Calculated properties

Within PBEsol, SrAu2ZnSn in I-4m2 is found to have a density of states within about 0.4 eV of the Fermi energy of 0.453 states/eV per atom.